Computed values

(110)-oriented tetragonal TiNbMoZn surface (space group No. 99), film 9.2 angstroms in thickness / r²SCAN / ⟨d$_{NN}$⟩ 2.661 Å / slab thickness between the outermost nuclei 7.014 Å / minimum atomic pair distance r$_{min}$ 2.606 Å
(110)-oriented orthorhombic Y$_3$Au$_2$Zn$_3$ surface (space group No. 63), film 8.1 angstroms in thickness / GGA-PBEsol / specific surface energy 1.4 J/m2